Computed values

Formula; Space group; System; Theory; Remark; Result
reaction Al(Me-amd)I* → AlI* + Me-amd* on Al/Cu-terminated θ-CuAl2(101); -; Me-amd: N,N'-dimethylacetamidinate; r2SCAN+rVV10//rev-vdW-DF2; this method puts whole depositions too far uphill; ΔE_rxn (species adsorbed separately) 0.42 eV
diamond cubic Si; Fd-3m; Sn on Si's site next to Zn on Si's site, in its lowest form at each charge; DD-r2SCAN; -; "P_min (q = -2, E_F at VBM), lowest principal value of the elastic dipole tensor P_ij (P > 0 for expansion) 7.2 eV; median eigenvalue of P_ij for q = -2 and E_F = E_v (positive = lattice expansion) 8.1 eV; P_1 in the -2 charge state for E_F = E_v (elastic dipole principal values ordered P_1 ≥ P_2 ≥ P_3, positive for dilatation of the crystal) 8.1 eV"
non-crystalline In-Ga oxide of metal composition In:Ga = 2:1; -; O atom (bonded to 2 In and 2 Ga at 1.85 to 2.29 Å), pristine structure from quench run 4; HSE06 on r2SCAN geometries; "such values missed their lab check; a learned potential made the glass"; ¹⁷O QCC (C_Q) -2.57 MHz
β-Si₃N₄(0001) (NH₂: 6.0 nm⁻², NH: 6.0 nm⁻²); -; band of the antisymmetric N-H stretch of NH2 bonded to Si (one mode per cell) at the reacting site before the step N-HfCl3* + N2H4 → N-HfCl2(NHNH2)* + HCl (earlier: HfCl4 binds at N-H and loses Cl as HCl), computational cell 1.5 nm² in area; PBEsol; -; average bond length for the stretching mode 1.019 angstrom
hexagonal lanthanum(III) oxide; -; Si substitutional on La complexed with a N substitutional on O, charge -1, spin 1/2, on the O site with 4 La at a mean 2.39 Å, about C1 symmetry, nucleus: Si with 3 O at 1.67 to 1.71 Å, 1 N at 1.70 Å and 1 La at 3.16 Å, part of the defect, 3.92 Å from the atom with the most spin; r2SCAN on HSE06 geometries; "this charge is never the stable one; the cell is far too small for this state"; Voronoi spin population of the atom 0.004 electrons
4H-silicon carbide; -; S substitutional on C complexed with a Be substitutional on Si, 4H, q = 0, sites: C (4 Si at 1.89 Å) and Si (4 C at 1.89–1.90 Å); r2SCAN; "such values missed their lab check; the frozen core may make Si's shifts 10 to 20% too large"; "initial-state Si 2p core-level shift (CLS) in binding energy vs. pristine bulk, mean over 2 atoms 2.7 Å from the defect centre 0.56 eV; Si 2p E_B(defective) − E_B(pristine) in the initial-state picture for an atom 2.8 Å from the defect centre 0.60 eV; initial-state Si 2p core-level shift (CLS) in binding energy vs. pristine bulk, mean over 4 atoms 3.1 Å from the defect centre -0.19 eV; initial-state Si 2p core-level shift (CLS) in binding energy vs. pristine bulk, mean over 2 atoms 3.5 Å from the defect centre -0.31 eV; initial-state Si 2p core-level shift (CLS) in binding energy vs. pristine bulk, mean over 2 atoms 3.7 Å from the defect centre -0.33 eV"
β-phase ZrF₄(100) with a single added ZrF₄ unit; -; reaction ZrH3* + F* → ZrH3F(g) at the added Zr atom (originally bonded to 6 F), periodic surface cell, 1.54 nm² in area; HSE06-D3(BJ)//r2SCAN+rVV10; not checked against measurements; energy to desorb the etch product 2.65 eV
gas-phase reaction Ti(NH₂)₃F + NH₃ → Ti(NH₂)₄ + HF; -; -; transition-state theory with Eckart tunneling on ωB97M-V//ωB97X-D3(BJ); this method missed its lab check on rates; "log₁₀ reaction probability per collision (100 °C, high-pressure limit) -16.5; log₁₀ reaction probability per collision (200 °C, high-pressure limit) -13.2; log₁₀ reaction probability per collision (300 °C, high-pressure limit) -11.5; log₁₀ reaction probability per collision (400 °C, high-pressure limit) -10.4"
the reaction (Cp)* → cyclo[CCHCHCHCH]* + H* on Ir(111) precovered with 3.9 N per nm²; -; 1.03 nm² cell; r2SCAN+rVV10//rev-vdW-DF2; the same calculation in rev-vdW-DF2 missed its lab check on clean surfaces' barriers; "energy barrier for the surface reaction from the adsorbed initial state 1.20 eV; E_TS − E(separately adsorbed products) 0.61 eV; transition-state energy relative to that on the clean surface, both referenced to the gas phase 0.50 eV"
clean Ru(10-10); -; ordered monolayer of the phosphonic acid C4H11O3P (R-PO(OH)2 → RPO3H* + ½ H2, R = butyl); rev-vdW-DF2; this kind of calculation missed its lab check; preferred areal density based on per-molecule energy (3.49 versus 4.36) 4.36 molecules/nm²
amorphous multicomponent oxide with In, Ga and Zn cations in a mole ratio of 1:2:1; -; "O atom (bonded to 2 Ga and 1 Zn; to 2 Ga without the defect; 3.16 Å from the defect) at interstitial H (charge -1; as H on metal; nearest metals Ga at 1.5 Å, Zn at 2.3 Å, Ga at 3.1 Å, Ga at 3.2 Å and Ga at 3.2 Å)"; r2SCAN; "such values missed their lab check; a learned potential made the glass; usually not the lowest form at this charge"; "¹⁷O QCC (C_Q) -4.98 MHz; asymmetry parameter η of the electric field gradient tensor 0.78"
unsupported orthorhombic GeO₂(100) film (α-PbO₂ type, Pbcn, 2 cation layers); -; indices in the a, b, c = 4.3, 5.3, 4.8 Å setting, adsorbate-free; r2SCAN+rVV10; not checked against measurements; relative energy of the corresponding bulk phase (bulk rutile, P42/mnm, taken as zero) 99.7 meV per cation
alpha-quartz silicon dioxide; P3₂21; vacant O site complexed with an Al substitutional on Si, N↑ − N↓ equivalent to 0 μB at q = +1 and 1 μB at q = 0, higher-lying local minimum at q = +1; r2SCAN; "it has rearranged away from the named sites; one charge is never the lowest (negative U); one vibration describes it poorly; such values missed their lab check"; "electron–phonon coupling strength (Huang–Rhys factor) in charge state +1, from the geometry of charge state 0 85; effective harmonic phonon energy of the q = +1 potential energy curve in the +1/0 configuration coordinate diagram 30 meV; electron–phonon coupling strength (Huang–Rhys factor) in charge state 0, from the geometry of charge state +1 97; effective harmonic phonon energy of the q = 0 potential energy curve in the +1/0 configuration coordinate diagram 26 meV"
monoclinic (P21/c) HfO2 with Gd on 6.25% of the cation sites and compensating vacancies on 1.56% of the O sites; -; clamped to the polar phase's (111) plane at -1% biaxial strain, in its own lowest orientation, one quasi-random Hf30Gd2O63 cell; r2SCAN+rVV10; the monoclinic phase is strongly distorted; d_mean(Gd), bond length 2.313 angstrom
gas-phase reaction NiHCl + H₂ → NiH₂ + HCl; -; -; collision-limit rate theory on r2SCAN-D4//ωB97X-D3(BJ); "the same calculation in ωB97M-V missed its lab check on rates; no saddle was found, and the real rate may be far lower; a ground state's spin is unsure; one step's saddle wasn't found in DFT"; "common logarithm of an upper bound on the second-order rate coefficient in cm³ molecule⁻¹ s⁻¹ at 100 °C in the infinite-pressure limit -28.4; common logarithm of an upper bound on the second-order rate coefficient in cm³ molecule⁻¹ s⁻¹ at 200 °C in the infinite-pressure limit -24.2; common logarithm of an upper bound on the second-order rate coefficient in cm³ molecule⁻¹ s⁻¹ at 300 °C in the infinite-pressure limit -21.5; common logarithm of an upper bound on the second-order rate coefficient in cm³ molecule⁻¹ s⁻¹ at 400 °C in the infinite-pressure limit -19.6"
o-hafnium dioxide; Pca2₁; La substitutional on Hf, charge 0, spin 1/2, about C1 symmetry, nucleus: O with 3 Hf at 2.04 to 2.14 Å, 4.55 Å from the atom with the most spin; DD-PBE0 on HSE06 geometries; "a lower, rearranged state exists; the electron may be partly the host's own"; "isotropic hyperfine parameter a for ¹⁷O -2.56 MHz; uniaxial hyperfine constant b of the oxygen-17 nucleus (A∥ = a + 2b) -3.47 MHz; nuclear quadrupole coupling constant of ¹⁷O 1.52 MHz; Voronoi spin population of the atom 0.019 electrons"